At the r2SCAN-L level, CsClF6(11-20) surface (space group R-3) (film thickness 15.8 Å) shows an electron affinity χ of 4.66 eV.

According to LDA, P substituting for O in delafossite AgAlO2 (space group R-3m) (1 in 26) (remark: doubtful: it includes the strain energy of another functional's geometry) has an energy of substitution of 7.37 eV.

At the r2SCAN level, TlRbCsSb(010) surface (space group Imm2) (film thickness 6.2 Å) shows a valence band maximum below the vacuum level of 1.41 eV.

According to r2SCAN0, a neutral As vacancy (site 5 of 5) in Ga4In2PAs5 (space group Cm) (simulation box of 36 atoms) (remark: doubtful) has a net spin magnetic moment per cell of 0.500 Bohr magnetons and a largest atomic spin magnetic moment of 0.067 Bohr magnetons.

According to PBEsol, YAu3 (space group Pmmn) has an a-axis lattice constant of 4.969 Å, a b lattice parameter of 6.065 Å, a cell parameter along the c axis of 5.082 Å, a density of 14.74 g/cm3, a nearest-neighbor distance averaged over all atoms of 2.914 Å and a smallest interatomic separation of 2.900 Å.

At the HSE06 level, Zr replacing La in RuLaBa2O6 (space group P-1) (1/4 substitution) (remark: not the ground state) shows a calculated largest energy gap near the Fermi level of 0.358 eV, a calculated E_gap (HOMO-LUMO) of 0.292 eV, a net spin magnetic moment per cell of 11 Bohr magnetons and a largest atomic spin magnetic moment of 2.166 Bohr magnetons.

At the PBEsol level, Re replacing In (site 2 of 2) in 3R-InSe (1/14 substitution) (remark: doubtful: it includes the strain energy of another functional's geometry) shows an energy of substitution of 4.22 eV.

At the HSE06 level, the (001) surface of Ta2Mo2C3 (space group C2/m) (5.2 Å film) shows a calculated band gap of 0.00 eV.